According to r2SCAN+rVV10, the etch step CH2F2(g) → CH2F (on 1 P) + F (on 1 Ga) (CH2F2 breaking its C-F bond) on bare GaP(110) surface (1.25 nm² cell) has a Bader charge of the reacting Ga atom at the transition state of 1.09 e, a Bader charge of the reacting P atom at the transition state of -0.82 e, a Bader charge of the reacting C atom at the transition state of 0.86 e and a Bader charge of the reacting F atom at the transition state of -0.67 e.
At the r2SCAN+rVV10 level, the reaction OH* + N2H4 → NHNH2* + H2O (surface group's replacement) on hydroxylated β-Ga2O3(010) with 5.8 terminal and 5.8 bridging OH/nm² (1.37 nm² cell) shows a Bader charge of the reacting Ga atom at the transition state of 1.98 e, a Bader charge of the reacting O atom at the transition state of -1.26 e, a Bader charge of the reacting N atom at the transition state of -0.89 e and a Bader charge of the reacting H atom at the transition state of 0.60 e.
According to r2SCAN+rVV10, the reaction H2O → OH* + H* (dissociative adsorption) on bare GaAs(110) surface (1.35 nm² cell) has a Bader charge of the reacting Ga atom at the transition state of 1.02 e, a Bader charge of the reacting As atom at the transition state of -0.53 e, a Bader charge of the reacting O atom at the transition state of -1.17 e and a Bader charge of the reacting H atom at the transition state of 0.11 e.